Simulation summary

Q: What does LDA give for Ca3TeO6 (R-3)?
A: The enthalpy of formation is -2.80 eV atom⁻¹.

Q: What does PBEsol give for NaZn<sub>2</sub>AlSe<sub>4</sub> (Ama2)?
A: The electron effective mass is 0.12 m_e.

Q: What does PBEsol+DMFT give for TiCrMo2C2N2 (P-3m1)?
A: The maximum dynamically screened moment of a d shell in the paramagnetic state is 0.201 μB, the largest instantaneous d-shell magnetic moment is 1.899 μB and the quasi-particle mass in units of the bare band mass is 1.205.

Task: estimate the r2SCAN result for CrMo<sub>2</sub>Mn<sub>6</sub>Si<sub>3</sub> (C2/m).
Answer: enthalpy of formation -0.05 eV atom⁻¹

Task: estimate the vdW-DF result for ZnAl4As4S (R3m) (remark: doubtful: it includes the strain energy of another functional's geometry).
Answer: enthalpy of formation -0.68 eV atom⁻¹

Task: estimate the HSE06 result for Ba<sub>3</sub>As<sub>2</sub>S<sub>8</sub> (P-3m1) (+1.5% (0001) biaxial strain).
Answer: threshold energy for strong absorption (10 per micrometer) 3.992 eV, R at 589 nm 15.83 %, refractive index n (λ = 589 nm) 2.322, extinction coefficient at 589 nm 0.000, refractive index n (λ = 193 nm) 2.860 and extinction coefficient at 193 nm 1.291

Task: estimate the r2SCAN result for ordered K<sub>1.5</sub>Rb<sub>1.5</sub>H<sub>2</sub>F (C2).
Answer: direction-averaged hole mass m<sub>h</sub> (harmonic mean) 1.550 m_e

Task: estimate the r2SCAN result for HfSc<sub>2</sub>Pt<sub>2</sub>Ag<sub>3</sub> (Amm2) (at 5 GPa).
Answer: a 3.206 Å, length of lattice vector b 12.51 Å, lattice constant c 7.235 Å, density 11.24 g/cm3, average nearest-neighbour interatomic distance 2.737 Å and shortest Hf–neighbor distance in the first coordination shell 2.695 Å

Q: What does HSE06 give for Cs<sub>2</sub>TlAlCl<sub>6</sub> (Fm-3m)?
A: The enthalpy of formation is -1.75 eV atom⁻¹.

Task: estimate the rVV10 result for AuScBrI3 (P1).
Answer: enthalpy of formation -1.13 eV atom⁻¹

Task: estimate the PBEsol result for PbHfSiO<sub>5</sub> (C2/c) (-0.75% (100) biaxial strain) (remark: doubtful).
Answer: electron effective mass 1.38 m_e

Task: estimate the HSE06 result for ScPt<sub>6</sub>Ag (P4/mmm).
Answer: D(E) averaged from about 0.2 eV below to about 0.2 eV above E<sub>F</sub> 0.749 states/eV per atom, G<sub>VRH</sub> 72.19 GPa, modulus of elasticity (Hill average) 194.9 GPa, elastic stiffness coefficient c<sub>11</sub> 284.4 GPa, elastic stiffness coefficient c<sub>12</sub> 187.7 GPa and elastic stiffness coefficient c<sub>13</sub> 178.2 GPa

Q: What does MACE-MPA-0 (machine-learned potential) give for Au<sub>4</sub>MnGa (Cmmm)?
A: The minimum optical phonon frequency ω<sub>min</sub> at the Γ point (imaginary modes negative) is 21.27 cm-1.

Q: What does rMS-RPBEl give for MoCr<sub>2</sub>Ge (Ama2) (at 3 GPa)?
A: The D(E) averaged from about 0.2 eV below to about 0.2 eV above E<sub>F</sub> is 0.667 states/eV per atom.

Q: What does r2SCAN give for Ba6HfZr3O14 (Amm2)?
A: The electron effective mass is 0.55 m_e.

Task: estimate the r2SCAN result for V<sub>2</sub>InO<sub>6</sub> (C2/m) (+2.25% (001) biaxial strain).
Answer: magnetization M 0.11 μB per atom

Task: estimate the HSE06+D3 result for C<sub>8</sub>H<sub>9</sub>IN<sub>2</sub>O<sub>3</sub> (P-1).
Answer: atomic volume 11.3 Å3/atom

Q: What does WC give for GaSb (P2/m) (in the GaBi lattice)?
A: The D(E) averaged from about 0.2 eV below to about 0.2 eV above E<sub>F</sub> is 0.494 states/eV per atom and the avg. Fermi velocity v<sub>F</sub> is 9.688 10⁵ m/s.

Task: estimate the PBEsol result for wurtzite CdO.
Answer: minimum optical phonon frequency ω<sub>min</sub> at the Γ point (imaginary modes negative) 54.49 cm-1

Task: estimate the PBEsol+D3(BJ) result for HP1-SiS<sub>2</sub> (P2<sub>1</sub>/c) (shear strain of +1.2% between the [010] and [100] directions).
Answer: calculated bandgap 3.12 eV

Q: What does HSE06 give for chalcopyrite CdSiP<sub>2</sub> (-0.8% strain applied along the [110] axis)?
A: The a is 5.671 Å, the lattice constant c is 10.54 Å, the density is 3.969 g/cm3, the average nearest-neighbour interatomic distance is 2.329 Å, the shortest Cd–neighbor distance in the first coordination shell is 2.559 Å and the longest Cd–X distance (X = first-shell neighbor) is 2.566 Å.
Experimentally, unstrained CdSiP2 (I-42d) has a = 5.678 Å. Experimentally, unstrained CdSiP2 (chalcopyrite, I-42d) has a density of 4 g/cm³.

Task: estimate the PET-OMat-S (machine-learned potential) result for Ni<sub>3</sub>Ag<sub>6</sub>Sn<sub>2</sub>Bi (P3m1).
Answer: enthalpy of formation 0.07 eV atom⁻¹

Task: estimate the PBEsol result for Ta<sub>3</sub>Fe<sub>5</sub> (Cmmm).
Answer: density 13.24 g/cm3, average nearest-neighbour interatomic distance 2.500 Å, a 6.264 Å, length of lattice vector b 8.037 Å, lattice constant c 4.096 Å and ⟨d<sub>NN</sub>⟩ (Fe site, 12-fold coordination) 2.663 Å

Task: estimate the PBEsol result for Ba2CaO3 (P-3m1).
Answer: atomic volume 18.2 Å3/atom